Computed values

When N on O's site in rutile GeO2 [P42/mnm] (charge -1, atom: Ge with 1 N at 1.82 Å and 5 O at 1.90 to 1.94 Å, 1.8 Å from the defect) is calculated with HSE06 ΔSCF on r²SCAN geometries (remark: such values missed their lab check), the Ge 2p core-level shift relative to the perfect crystal is -0.93 eV.
When the reaction Hf(NMe2)4 → C8H23HfN4* + H* (by C-H scission; Hf(NMe2)4 = tetrakis(dimethylamido)hafnium) on clean Ru(0001) surface (1.01 nm² periodic slab model) is calculated with r²SCAN+rVV10 (remark: crowded by its periodic images), the d_TS(C–H) of the bond cleaved in the reaction is 1.52 Å, the lower limit of the transition-state imaginary frequency is 969 cm^-1 and the ΔE_ZPE of the transition state with respect to the isolated reactants is -0.12 eV.
When Pca2₁ HfO2 with Gd on 12.5% and Nb on 12.5% of the cation sites (no applied stress, random alloy modelled by one Hf24Gd4Nb4O64 SQS, single-domain, axis convention: 1 the longest axis, 3 parallel to P on the fluorite-referenced branch) is calculated with PBEsol (remark: not checked against measurements), the elastic stiffness constant C11 is 334 GPa, the elastic stiffness constant C22 is 368 GPa, the elastic stiffness constant C33 is 349 GPa, the elastic stiffness constant C23 is 123 GPa, the elastic stiffness constant C13 is 102 GPa and the elastic stiffness constant C12 is 133 GPa.
When N incorporated on the O sublattice neighboring a H interstitial defect in ZnO (charge 0, Cs symmetry, local vibrational mode: the 3rd highest of 3, a bend or wag of H across its bond to N) is calculated with PBEsol at r²SCAN's lattice, the harmonic frequency ω is 730 cm^-1.
We ran r²SCAN ΔSCF on r²SCAN+rVV10 geometries on a C atom (in C4H10O3P; bonded to 2 H, C and P) of reacted BuPO3H2 (split into C4H10O3P (on Si) and H (on O)) on SiO2 (amorphous, dried, strained and exposed Si, free OH: 1.4/nm²) (adsorbate coverage of 0.69 per nm²) (remark: not checked against measurements; one small patch, and a learned potential made the glass; the surface is metastable, as it has a lower form; other products may be lower) and found that its core-level C 1s binding-energy shift (relative to C bonded to 2 H, C and P in gaseous BuPO3H2) is 0.25 eV, its initial-state part of the C 1s shift (relative to C bonded to 2 H, C and P in gaseous BuPO3H2) is 0.83 eV and its final-state (screening) part of the C 1s shift (relative to C bonded to 2 H, C and P in gaseous BuPO3H2) is -0.58 eV.
We ran PBE0-D3(BJ)//ωB97X-D3(BJ) on the gas-phase dissociative ionization e⁻ + ScFCl2 → ScCl2⁺ + F + 2 e⁻ (remark: not checked against measurements) and found that its thermochemical reaction threshold ΔE(0 K) is 13.70 eV.
We ran PBEsol at r²SCAN's lattice on an O-site vacancy neighboring a H interstitial defect in rutile SnO2 [P4_2/mnm] (charge +1, C2v symmetry, local vibrational mode: the highest of 3) (remark: the H fills the vacancy) and found that its harmonic frequency ω is 1061 cm^-1.
We ran PBEsol on a NiSi2(132) slab (fluorite structure, unreconstructed, terrace ending in a whole Si-Ni-Si layer, vicinal to (111), lowest-energy edge termination in PBEsol at midway chemical potentials, whose least coordinated atom is Si with 5 neighbours, stoichiometric) (remark: not checked against measurements) and found that its workfunction is 4.8 eV.